DFT results

TlGdTe2 in R-3m by r2SCAN+rVV10 → largest sphere-integrated spin magnetisation 7.03 μB